DFT results

Au1 La1 (Pnma); PBE0; volume 27.9 A^3/atom